Calculated properties

Q: What does DFT-r2SCAN give for the (S$_\text{N}$ + Zr$_\text{Al}$) complex in wurtzite AlN (in its lowest form at each charge) (remark: not checked against measurements)?
A: The relaxation volume in charge state +1 with the Fermi level at the valence band maximum is 21.8 Å³, the relaxation volume for q = +1, E$_F$ at the CBM is 28.6 Å³, the formation energy shift per percent of tensile biaxial (001) strain, q = +1, at E$_F$ = E$_V$ is -409 meV/%, the rate of change of the formation energy with uniaxial-stress tensile strain along [100], q = +1, Fermi energy at the valence band edge, lowest value over orientations is -166 meV/% and the max. dE_f/dε over orientations (uniaxial stress ∥ [100], tensile ε > 0, q = +1, E$_F$ = E$_{VBM}$) is -136 meV/%.

Q: What does DFT-HSE06 give for interstitial Pd in HfSiO4 [I41/amd] (in the lowest form on its migration path) (remark: not checked against measurements)?
A: The relaxation volume in charge state 0 is 10.7 Å³.

Q: What does DFT-r2SCAN give for La on Zr's site next to Y on Hf's site in HfZrO4 [Pc] (an ordered alloy, in its lowest form at each charge) (remark: not checked against measurements)?
A: The relaxation volume in charge state 0 is 21.0 Å³, the slope of the defect formation energy versus biaxial strain in the (001) plane (tensile positive) for charge state 0 is -310 meV/% and the dE_f/dε (uniaxial stress ∥ [100], tensile ε > 0, q = 0) is -98 meV/%.

Task: estimate the DFT-HSE06 result for the (Mg$_\text{Al}$ + N$_\text{O}$) complex in theta-Al$_2$O$_3$ (in its lowest form at each charge) (remark: not checked against measurements).
Answer: relaxation volume in charge state +1 with the Fermi level at the valence band maximum 8.6 Å³ and relaxation volume for q = +1, E$_F$ at the CBM 15.9 Å³

Q: What does DFT-r2SCAN give for Be on Si's site next to Ti on Si's site in 4H-SiC [P63mc] (in its lowest form at each charge) (remark: not checked against measurements)?
A: The relaxation volume in charge state -1 with the Fermi level at the valence band maximum is 4.6 Å³, the relaxation volume for q = -1, E$_F$ at the CBM is 4.2 Å³, the formation energy shift per percent of tensile biaxial (001) strain, q = -1, at E$_F$ = E$_V$ is -132 meV/%, the rate of change of the formation energy with uniaxial-stress tensile strain along [100], q = -1, Fermi energy at the valence band edge, lowest value over orientations is -68 meV/% and the max. dE_f/dε over orientations (uniaxial stress ∥ [100], tensile ε > 0, q = -1, E$_F$ = E$_{VBM}$) is -39 meV/%.

Task: estimate the DFT-HSE06 result for Cl on O's site next to Mg on Ga's site in beta-Ga2O3 [C2/m] (in its lowest form at each charge) (remark: not checked against measurements).
Answer: relaxation volume in charge state 0 11.9 Å³, slope of the defect formation energy versus biaxial strain in the (001) plane (tensile positive) for charge state 0 -146 meV/% and dE_f/dε (uniaxial stress ∥ [100], tensile ε > 0, q = 0) -27 meV/%

Task: estimate the DD-r2SCAN result for Bi on Ge's site next to interstitial H in diamond-cubic Ge [Fd-3m] (in its lowest form at each charge).
Answer: relaxation volume in charge state 0 19.5 Å³, slope of the defect formation energy versus biaxial strain in the (001) plane (tensile positive) for charge state 0 -117 meV/%, strain derivative of the defect formation energy for uniaxial stress along [110] (tensile strain positive), charge state 0, minimum over defect orientations -67 meV/% and dE_f/dε for uniaxial stress ∥ [110] (ε > 0 in tension, q = 0, max. over orientations) -47 meV/%

Q: What does DD-r2SCAN give for Cd on In's site next to Si on In's site in zinc-blende InP [F-43m] (in its lowest form at each charge)?
A: The relaxation volume in charge state 0 is -17.3 Å³, the min. slope of formation energy vs. (001) biaxial tensile strain across orientational variants of the defect, charge 0 is 62 meV/%, the max. slope of formation energy vs. (001) biaxial tensile strain across orientational variants of the defect, charge 0 is 74 meV/%, the strain derivative of the defect formation energy for uniaxial stress along [110] (tensile strain positive), charge state 0, minimum over defect orientations is 29 meV/% and the dE_f/dε for uniaxial stress ∥ [110] (ε > 0 in tension, q = 0, max. over orientations) is 36 meV/%.

Q: What does DFT-HSE06 give for Mg on Hf's site next to interstitial Li in monoclinic HfO2 [P21/c] (in its lowest form at each charge) (remark: not checked against measurements)?
A: The relaxation volume in charge state -1 with the Fermi level at the valence band maximum is 1.7 Å³, the relaxation volume for q = -1, E$_F$ at the CBM is 1.7 Å³, the formation energy shift per percent of tensile biaxial (001) strain, q = -1, at E$_F$ = E$_V$ is -28 meV/% and the first derivative of the defect formation energy with respect to tensile strain, [100] uniaxial stress, q = -1, Fermi level pinned at the top of the valence band is -58 meV/%.

Q: What does DFT-HSE06 give for the Ti$_\text{i}$ defect in zinc-blende GaP (in the lowest form on its migration path) (remark: not checked against measurements)?
A: The relaxation volume in charge state +1 with the Fermi level at the valence band maximum is 11.8 Å³ and the relaxation volume for q = +1, E$_F$ at the CBM is 8.6 Å³.